DFT results

LiO3Ru in R-3, rhombohedral; r2SCAN meta-GGA; shear modulus: 25 GPa; Young's modulus (Y): 67 GPa
Ti3MoFe8 in R3m, (11-20) surface; r2SCAN meta-GGA; surface energy σ: 2.6 J/m²
As3Ba2Fe2PZn2 in P4mm, tetragonal; r2SCAN meta-GGA; net spin moment: 0.0 Bohr magnetons per atom
CuFeGaO5Rh in P3m1, trigonal; HSE06+D3; E_form: -1.3 eV per atom
CrO4W in C2/m, monoclinic; r2SCANh; E_form: -2.4 eV per atom
O3V2 in Ibca, orthorhombic; r2SCAN+U (remark: the magnetic order is undecided); highest magnetic moment on any atom: 1.54 μ_B; saturation magnetization: 0.00 T; energy of the lowest non-ferromagnetic order relative to the ferromagnetic state: -1.4 meV per magnetic atom [lab value: O3V2 (phase not stated): ordered moment 1.2 μB (for V, antiferromagnetic insulating phase)]
VSb2Se7 in P-1; r2SCAN+rVV10; net spin moment: 0.0 Bohr magnetons per atom
BCN in P-3m1, trigonal; r2SCAN meta-GGA; theoretical density: 3.46 g/cm3; formation energy with respect to competing phases: 367 meV atom⁻¹ [lab value: BCN (hexagonal): density 2.237 g/cm³ (powder, X-ray density, sample 2 of 3, X-ray diffraction)]
CoIn2Pr in Cmmm, orthorhombic; r2SCAN meta-GGA; theoretical density: 7.46 g/cm3; formation energy with respect to competing phases: 169 meV atom⁻¹; density of states at the Fermi level: 0.57 per eV per atom
Fe2PdSn in P3m1, trigonal; r2SCAN meta-GGA; V/N: 16 Å3/atom
GeOsRe3Tc5 in Pmn2_1, orthorhombic; r2SCAN meta-GGA; E_form: -0.1 eV per atom
AlSi2Bi in P1; r2SCAN+rVV10; theoretical density: 5.19 g/cm3; formation energy with respect to competing phases: 81 meV atom⁻¹; cohesive energy per atom: 3.90 eV per atom; density of states at the Fermi level: 0.17 per eV per atom